Calculated properties

GaSb [F-43m], 30° Shockley partial, Burgers vector 1/6⟨112⟩, line along ⟨110⟩, glide plane (111), core structure: glide set, with its core atoms paired along the line, dipole array with cores 21 Å apart | DFT-r2SCAN (remark: not checked against measurements) | shortest Ga-Sb bond length at the Sb core: 2.61 angstrom | maximum Ga–Sb bond length at the Sb core: 2.76 angstrom | d_Sb-Sb (Sb core): 2.93 angstrom
clean RuAl(110) surface after uptake of 16.0 O atoms/nm², removal of one surface atom as Ru(g), 1.00 nm² cell | RPBE//r²SCAN+rVV10 (remark: not checked against measurements; a rebuilt layer, which a real surface needn't reach; an upper bound; r2SCAN+rVV10's magnetism here may be an artefact) | energy cost of removal at the easiest site found, with any ligands abstracted from the surface: 5.23 eV
a-Si₃N₄ slab terminated by NH₂ (4.3 nm⁻²) and NH (4.3 nm⁻²), reaction N-H* + SiMe2Cl2 → N-SiMe2Cl* + HCl (SiMe2Cl2 = dichlorodimethylsilane), 1.16 nm² cell, gas at 10 Pa | transition-state theory on HSE06-D3(BJ)//r²SCAN+rVV10 (remark: r2SCAN+rVV10 missed its lab check on sticking probabilities; its edge-sharing tetrahedra may be unusually reactive; one patch of a glass that a learned potential made; other bonds change too; the adsorbed by-product has given its proton to another atom; the slab has a lower form) | log kb (base 10, backward reaction, s⁻¹) at 250 °C: -1.3
α-cristobalite SiO₂(101) with 4.9 single Si-OH groups per nm², reaction O-AlMe(OiPr)* → O-AlHMe* + Me2C=O (β-hydride elimination; following O-H* + AlMe2(OiPr) → O-AlMe(OiPr)* + CH4; the grafted Al is bonded to one O and one OH of the surface), 1.63 nm² cell | rev-vdW-DF2//r²SCAN+rVV10 (remark: not checked against measurements; a higher saddle may lie on the way) | activation energy Ea: 2.31 eV | barrier for the back reaction of the adsorbed products: 0.53 eV | overall barrier height, largest energy difference between any state and a later, higher one, counting desorption: 2.54 eV
hexagonal GaN, boron dopant on a gallium site complexed with a magnesium dopant on a gallium site, charge -1, C1 symmetry, atom: the defect's B, with 4 N as neighbours | DFT-r2SCAN | largest wavenumber from the one-atom partial Hessian (rest of the lattice frozen): 685 cm-1 | Einstein wavenumber along the intermediate principal axis (all other atoms fixed): 597 cm-1 | single-atom vibrational frequency in the softest direction with all other atoms frozen: 583 cm-1
single Si antisite atom on the Ni sublattice, 0.7 Å beneath the Si-terminated (111) surface of NiSi₂ | rev-vdW-DF2 (remark: this method missed its lab check on pure metals) | ΔE for host + Si(s) → host with Si replacing one Ni + Ni(s, ferromagnetic): 2.13 eV | seg. energy (ref. like site at depth 3.8 Å, negative favors this site): -0.83 eV
the gas-phase dissociation GaCl2(NEtMe)⁻ → GaCl2 + NEtMe⁻ | ωB97M-V//ωB97X-D3(BJ) (remark: not checked against measurements) | E_diss at 0 K: 3.73 eV
bare Ru(0001) surface, reaction Ru(EtCp)(dmpd) → C14H19Ru* + H* (by C-H scission; Ru(EtCp)(dmpd) = (2,4-dimethylpentadienyl)(ethylcyclopentadienyl)ruthenium) at a full inhibitor layer of butylphosphonic acid (bound by BuPO3H2 → PC4H10O3* + ½ H2; 5.7 per nm²), 1.57 nm² cell, gas at 10 Pa | transition-state theory on optB88-vdW//r²SCAN+rVV10 (remark: not checked against measurements; a surface atom is drawn up, over an unknown barrier; from a constrained structure, not a true saddle; the final products' energy is unknown; the reference layer relaxed to a lower form; with estimated vibrations) | log10(net TOF / s⁻¹) at 150 °C, without competing reactions: -80.4 | log10(net TOF / s⁻¹) at 250 °C, without competing reactions: -65.3 | log10(net TOF / s⁻¹) at 350 °C, without competing reactions: -54.9
CF₂C(O)CHC(CF₃)O adsorbed on the Cu(111) surface | optB88-vdW//rev-vdW-DF2 (remark: the same calculation in rev-vdW-DF2 missed its lab check) | ΔE_form (ref. H₂O(g), CH₄(g), HF(g), H₂(g)): 9.32 eV
free-standing Hf₀.₅Zr₀.₅O₂ slab (parent phase: monoclinic P21/c, orientation: (1̄11), cation layers: 5), Hf and Zr in alternate planes, with 3 H2O taken up on each face per 44 Å² cell | one-shot HSE06 on r²SCAN+rVV10 orbitals and geometries (remark: the same calculation in r2SCAN+rVV10 missed its lab check) | specific surface energy (mean of both faces, relative to the crystal and free H2O at 0 K): -0.07 J m⁻² | adsorption energy per H₂O relative to the bare film (negative if favorable): -1.050 eV
Al(CH₃)₂Cl adsorbed on the Al/Co-terminated CoAl(110) surface | r²SCAN+rVV10//rev-vdW-DF2 (remark: the same calculation in rev-vdW-DF2 missed its lab check; some starts fell apart, so it may be short-lived; the slab's lower magnetic state isn't used) | surface binding energy of the adsorbate, Eb (negative if bound): -1.72 eV | reaction energy to form it from solid aluminum and gaseous CH₄, HCl and H₂: -1.50 eV
gas-phase ion-pair formation e⁻ + ZnHEt → ZnEt⁺ + H⁻ + e⁻ | CCSD(T)//ωB97X-D3(BJ) (remark: not checked against measurements) | thermochemical onset at 0 K: 9.58 eV
Re₂Al [I4/mmm], migration of a lattice Al atom into a neighboring V_Al site, 4.22 Å jump with fractional vector -1, 1, 0 | LAK + a wind-force scattering model (remark: the same calculation in r2SCAN missed its lab check; its sign is often wrong in transition metals) | wind effective valence times resistivity, K, with the current parallel to the atomic jump (negative sign for a wind force along the electron flow): 22 μΩ-cm
Si(110), with one H on each top Si atom, recoil ejection of SiH from the surface, kick 25° from the outward normal at a random open azimuth to the group SiH as a whole, which has 3 Si-Si bonds to the surface and whose Si lies 1.22 Å below the highest atom, 1.25 nm² cell at 0 K | DFT-r2SCAN (remark: this method missed its lab check on differences between elements' cohesive energies) | unrelaxed binding energy of SiH (cost of removal as a neutral unit, all atoms fixed): 7.30 eV
3R-MoS₂ [R3m], fluorine dopant on a sulfur site, on the 3a site with 3 Mo neighbours at a mean 2.40 Å, in the growth that favours it most, with chemical potentials relative to the elements of -3.49 eV for F and -1.49 eV for S | r²SCAN+rVV10 with HSE06 band edges (remark: not checked against measurements) | formation energy in the +1 charge state with the Fermi level at the valence band maximum: 0.73 eV | formation energy in the 0 charge state with the Fermi level at the valence band maximum: 1.42 eV | formation energy in the -1 charge state with the Fermi level at the valence band maximum: 2.77 eV | formation energy (EF = Eg/2): 1.42 eV
amorphous InGaZnO4, Ga atom (bonded to 5 O and 1 H; to 5 O without the defect; 1.95 Å from the defect) at an O vacancy holding one H (charge -1; as H on metal; the missing O was bonded to 2 Ga and 2 Zn; nearest metals Zn at 2.0 Å, Ga at 2.0 Å, Zn at 2.0 Å, Ga at 2.4 Å and Zn at 3.3 Å) | HSE06 on r²SCAN geometries (remark: such values missed their lab check; a learned potential made the glass; metals trap two of the electrons, and in HSE06 such forms are almost never as stable as charge +1) | ⁷¹Ga C_Q: -19.3 MHz
(101̄0)-oriented Ti₅Si₃ surface [P6₃/mcm], outer planes as cut: Ti2/Si2/Si2/Ti2 at depths of 0.0/0.4/1.8/2.1 Å | optB88-vdW//rev-vdW-DF2 (remark: not checked against measurements) | specific surface energy (at mid-range chemical potentials): 2.91 J m⁻²
amorphous oxide of In and Ga in the atomic ratio 1:1, O atom (neighbours Ga at 1.92 Å (which has 5 O), In at 2.15 Å (6 O), In at 2.22 Å (6 O), In at 2.28 Å (6 O)), defect-free, quenched sample 1, 1 eV broadening, energy scale calibrated to ZnO's measured peak | r²SCAN with a full core hole (remark: not checked against measurements; a learned potential made the glass) | absolute height of the 1st of 3 peaks in the oxygen K-edge absorption spectrum: 0.84 Mb | absolute height of the 2nd of 3 peaks in the oxygen K-edge absorption spectrum: 0.79 Mb | O K-edge XANES intensity at the top of peak 3 of 3 (as a cross section): 0.91 Mb
pair of neutral Cr and Ba atoms in vacuum, lowest electronic state found, relative to the separate atoms | scalar-relativistic CCSD(T) (remark: not checked against measurements) | two-body interaction energy at 0.9 Å separation: 257.7 eV | two-body interaction energy at 1 Å separation: 161.7 eV | two-body interaction energy at 1.1 Å separation: 104.8 eV | two-body interaction energy at 1.2 Å separation: 69.72 eV | two-body interaction energy at 1.3 Å separation: 45.89 eV | two-body interaction energy at 1.4 Å separation: 30.41 eV
substrate-free TiO₂ film (tetragonal rutile, P42/mnm) with (101) orientation and 6 layers of cations, 2×1 cell, with 2 × (O replaced by NH) on each face per 50 Å² cell | r²SCAN+rVV10 (remark: not checked against measurements; sensitive to the arrangement of H) | magnitude of the vacuum-level offset between the two faces: 0.01 eV | ionisation energy minus that of the adsorbate-free film (taken from the bulk valence band edge, mean of both sides): -0.30 eV
Si3Ge (P-4m2) with Al on 6.25% of the Ge sites (7.5×10²⁰ cm⁻³), ordered alloy, periodic array of neutral dopants, at the undoped r2SCAN lattice, no spin-orbit coupling | LAK on r²SCAN geometries (remark: the same calculation in HSE06 missed its lab check) | hole optical mass: 0.366 m_0 | unscreened plasma energy ħω_p: 1.68 eV
an isolated pair of neutral Lu and Ir atoms, lowest electronic state found, classical scattering by the repulsive part of the potential, by centre-of-mass energy | scalar-relativistic PBE0 (remark: not checked against measurements) | elastic momentum-transfer cross section Qm at 100 eV: 4.99 Å² | elastic momentum-transfer cross section Qm at 300 eV: 3.44 Å² | elastic momentum-transfer cross section Qm at 1000 eV: 2.12 Å² | elastic momentum-transfer cross section Qm at 3000 eV: 1.26 Å²
clean cubic TaN(100) in a distorted geometry, F atom (bonded to Ta of the surface; one of 2 alike) of reacted octafluorocyclobutane (split into C4F6 (on Ta) and 2 × F (on Ta)), coverage 0.65 per nm² | RPBE ΔSCF on r²SCAN+rVV10 geometries (remark: its lab check passed, but had no case like this; the thin slab distorts; the surface is metastable, as it has a lower form; the slab is probably too thin, so it may be 0.4 eV off; other products may be lower) | Fermi-referenced F 1s XPS binding energy calibrated to a single measured peak: 684.33 eV
amorphous In-Ga-Zn-O (In:Ga:Zn = 1:3:2), In atom (bonded to 6 O at 2.12 to 2.36 Å), defect-free, quenched sample 2 | LAK on r²SCAN geometries (remark: such values missed their lab check, which had only other elements; a learned potential made the glass) | ¹¹⁵In quadrupolar coupling constant C_Q: 164 MHz